Simulation summary

- Ga2In2AsN3 (#42): PBE energy of mixing from InGaN2 and InGaAs2 in the P-4m2 structure 157.5 meV/atom